defect chalcopyrite HgIn2Te4 [I-4, No. 82] by DFT (r2SCAN) → crystallographic density Dx 6.15 g/cc, E_compound − E_competing phases -16 meV/atom, cohesive energy 2.46 eV atom⁻¹ [measured: density 6.3 g/cm³ (defect chalcopyrite, structure assignment uncertain)]
PbAl2O4 [Ama2, No. 40] by hybrid DFT (HSE06) → computed direct band gap 5.27 eV
SrY2Se4 [Pnma, No. 62] by r²SCAN+rVV10 → κ_lat along the a axis at 300 K from the phonon Boltzmann equation in r2SCAN 1.24 W/m-K, b-axis κl at T = 300 K obtained by solving the BTE with the r²SCAN functional 3.37 W/m-K, κph ∥ c (300 K, BTE, r2SCAN) 1.72 W/m-K, Λ50 at 300 K (phonon BTE, r2SCAN) 15.9 nm, lattice contribution to the thermal conductivity at 300 K (directional average, single isotope per element, r2SCAN + BTE) 2.14 W/m-K, τ_4ph⁻¹/τ_tot⁻¹ for heat-carrying modes (r2SCAN-BTE, T = 300 K) 13.3 %
MnCu4In [P63mc, No. 186] by DFT (r2SCAN) → net magnetization 0.71 Bohr magnetons per atom
ordered Hf0.8Zr0.2N [R-3m, No. 166] by DFT (r2SCAN) → crystallographic density Dx 12.44 g/cc, E_compound − E_competing phases 42 meV/atom, cohesive energy 7.40 eV atom⁻¹, density of states at the Fermi level 0.31 per eV per atom
Sc2ZrAg [P4/mmm, No. 123] by DFT (r2SCAN) → crystallographic density Dx 5.49 g/cc, E_compound − E_competing phases 30 meV/atom, density of states at the Fermi level 0.99 per eV per atom
Cu2HgGeSeS3 [Cm] by hybrid DFT (HSE06) → net magnetization 0.00 Bohr magnetons per atom
Cu2CdSiSe3S [Cm, No. 8] by hybrid DFT (HSE06) → computed direct band gap 1.68 eV
TiS [P-6m2, No. 187] by DFT (r2SCAN) → bulk elastic modulus 149 GPa
Ag7Hf6F31 [R-3, No. 148] by r²SCAN0, of the electrons alone, at long wavelengths → linear birefringence 0.005, optical refractive index 1.609
Ho2GeBr2 [R-3m], (0001) surface by r²SCAN+rVV10 → specific surface energy 0.11 J m⁻²
HfMoSi(210) surface [Pnma, No. 62] by r²SCAN+rVV10 → specific surface energy 2.58 J m⁻²
NaTaO3 [C2/m, No. 12] by r²SCAN+U → computed direct band gap 4.31 eV [measured: NaTaO3 (orthorhombic, Pnma): band gap 4.1 eV (direct)]
wurtzite AlN [P63mc, No. 186] by derived from first-order quasi-harmonic phonons in HSE06 (with r²SCAN's k-mesh correction) → abs(mean αL − 17 × 10⁻⁶/K) at 300 K (HSE06) 14.09 ×10⁻⁶ K⁻¹
zincblende BeTe by phonons at Γ and the response to a field (r²SCAN+rVV10) → ε_static as supplied to AMSET 8.1, polar phonon effective energy ħω_eff 62 meV
La6Ge2AsTe3 [C2/m, No. 12] by r²SCAN+rVV10 → net magnetization 0.00 Bohr magnetons per atom
Lu5GeS5 [C2/m, No. 12] by DFT (r2SCAN) → computed energy band gap 0.00 eV
MgGaON [Pca21, No. 29] by DFT (r2SCAN) → mean atomic volume 11.7 Å3/atom
LaAl2Si2(10-13) surface [P-3m1, No. 164] by DFT (r2SCAN) → work function φ 4.09 eV
ordered Hg0.5Zn0.5S [R3m, No. 160] by r²SCAN+rVV10 → shear modulus of elasticity 21 GPa, Young's modulus 57 GPa
Ti5Si3N [P63/mcm, No. 193] by DFT (r2SCAN) → signed spin polarisation of the current (majority +, minority −) 0.00 %, minimum plasma frequency over all directions 2.28 eV, ωp (maximum over directions) 3.07 eV, product of bulk resistivity and electron mean free path 22.2 10⁻¹⁶ Ω m², resistivity–mean free path product along the most favorable axis 15.9 10⁻¹⁶ Ω m², resistivity scaling figure of merit ρ0 × λ (worst axis) 27.6 10⁻¹⁶ Ω m²
SrO2(110) surface [Immm, No. 71] by DFT (r2SCAN) → specific surface energy 0.51 J m⁻²
Co3InSn2 [P6/mmm, No. 191] by r²SCAN+rVV10 → net magnetization 0.00 Bohr magnetons per atom
CuBSeS [I212121] by a fit to the RPA's screening (on r²SCAN's bands) → inverse screening length μ 1.35 Å⁻¹